{"compound": "Ru adatom on Ru/Si-terminated Pnma Ru2Si(010)", "system": "unreconstructed surface", "method": "GGA-PBEsol", "remark": "not checked against measurements; its lowest form is Ru on Si's site plus Si adatom; this ideal face wouldn't be stable in equilibrium", "effective formation energy with chemical potentials set by the stoichiometric bulk crystal at 300 °C [eV]": 1.30}
{"compound": "AlRu", "space_group": "No. 221", "system": "C bound to the Ru vacancy, C surrounded by 2 Al and 3 Ru, including the cost of creating the vacancy, relative to C in diamond and pure elemental Ru", "method": "r2SCAN+rVV10 on rescaled r2SCAN geometries", "remark": "not checked against measurements; a site further from the vacancy may bind it more", "heat of solution without zero-point correction [eV]": 3.08}
{"compound": "monoclinic HfO2(010) between Mo(110) electrodes with 5.6 more O per nm²", "system": "model's 2 Mo atoms bonded to ten Mo and two O in the electrode in a stack", "method": "PBEsol on r2SCAN geometries", "remark": "atoms' shifts narrowly missed their lab check; one small model of the interface", "mean initial-state Mo 3d CLS relative to the average BE in the electrode interior [eV]": 0.22, "minimum initial-state Mo 3d core-level shift relative to the mean line inside the electrode [eV]": 0.20, "maximum initial-state Mo 3d core-level shift relative to the mean line inside the electrode [eV]": 0.24}
{"compound": "amorphous SiO2 with 4.1 OH per nm²", "system": "O atom (in a molecule with no bond to the surface; bonded to C; accepting 2 H bonds from O) of intact adsorbed hexafluoroacetylacetone (enol), coverage 0.69 per nm²", "method": "r2SCAN ΔSCF on r2SCAN+rVV10 geometries", "remark": "its lab check passed, but had no case like this; one small patch, and a learned potential made the glass; the surface is metastable, as it has a lower form", "O 1s XPS binding energy referred to the vacuum level of the surface before adsorption and calibrated to a single measured peak [eV]": 538.45, "O 1s core-level shift with respect to the substrate line [eV]": 0.25, "ΔBE_initial(O 1s) vs. substrate peak [eV]": 0.78, "final-state relaxation term in BE(O 1s) − BE(substrate O 1s) [eV]": -0.53}
{"compound": "interstitial F at the Σ5 (210)[001] symmetric tilt grain boundary in CsCl-type NiAl", "system": "1.36 solute atoms per nm²", "method": "RPBE", "remark": "not checked against measurements", "E_seg (best site, relative to the matching site in bulk NiAl, negative if bound) [eV]": -1.90}
{"compound": "bare Mo(110) surface", "system": "reaction [C4H7O]* + Ru(tmm)(CO)3 → [C4H7O]Ru(tmm)(CO)2* + CO (Ru(tmm)(CO)3 = tricarbonyl(trimethylenemethane)ruthenium) at a full inhibitor layer of butanal (bound by butanal → C4H7O* + ½ H2; 5.9 per nm²), less one molecule per cell,, 1.54 nm² periodic slab model", "method": "rev-vdW-DF2//r2SCAN+rVV10", "remark": "not checked against measurements; from a constrained structure, not a true saddle", "saddle-point energy relative to the isolated reactants [eV]": 2.76, "activation barrier relative to the adsorbed state [eV]": 3.05}
{"compound": "monolayer MoS2", "system": "one impact of a neutral 5 eV H atom, incident along the normal, on a line that passes 1.44 Å from S at the top and 1.89 Å from S at the top, slab at 0 K", "method": "r2SCAN molecular dynamics", "remark": "one trajectory, not a mean", "closest-approach distance r_min of the projectile to any molybdenum atom [Å]": 1.53, "closest-approach distance r_min of the projectile to any sulfur atom [Å]": 1.38, "energy of the most energetic S recoil in the target [eV]": 0.03, "energy of the most energetic Mo recoil in the target [eV]": 0.02}
{"compound": "reaction Rh(C2H4)2(Cp)* → Rh(cyclo[CCHCHCHCH])(C2H4)2* + H* on Rh(111) precovered with 5.1 H per nm²", "system": "periodic surface cell of 1.57 square nanometres", "method": "harmonic transition-state theory on r2SCAN+rVV10//rev-vdW-DF2", "remark": "the same calculation in rev-vdW-DF2 missed its lab check on clean surfaces' barriers; the slab's lower magnetic state isn't used; may be too fast, as any rise to the separated fragments isn't counted", "log10 of the forward rate coefficient in s⁻¹ at 200 °C": 7.6, "log10 of the forward rate coefficient in s⁻¹ at 300 °C": 8.6, "log10 of the forward rate coefficient in s⁻¹ at 400 °C": 9.3}